DFT results

When the N_C–Cl_C center in 4H-carborundum (No. 186) (in its lowest form at each charge) is calculated with r2SCAN (remark: not checked against measurements), the relaxation volume (charge +1, Fermi level at the valence band top) is 12.6 Å³, the relaxation volume (charge +1, Fermi level at the conduction band bottom) is 13.0 Å³, the slope of the formation energy with tensile biaxial strain in the (001) plane (charge +1, Fermi level at the valence band top) is -376 meV/%, the slope of the formation energy with tensile strain under uniaxial stress along [100] (charge +1, Fermi level at the valence band top, minimum over orientations) is -273 meV/% and the slope of the formation energy with tensile strain under uniaxial stress along [100] (charge +1, Fermi level at the valence band top, maximum over orientations) is -77 meV/%.